Within DFT (r2SCAN), hexagonal silicon carbide (P6_3mc) (4H polytype, in uniaxial strain normal to (11-20), lateral lattice held) is found to have a separation of the silicon–carbon neighbours most extended by the load at 0% applied tensile strain of 1.885 Å, a separation of the silicon–carbon neighbours most extended by the load at 1.2% applied tensile strain of 1.897 Å, a separation of the silicon–carbon neighbours most extended by the load at 3% applied tensile strain of 1.915 Å, a separation of the silicon–carbon neighbours most extended by the load at 6% applied tensile strain of 1.949 Å, a separation of the silicon–carbon neighbours most extended by the load at 9% applied tensile strain of 1.984 Å and a separation of the silicon–carbon neighbours most extended by the load at 12% applied tensile strain of 2.022 Å.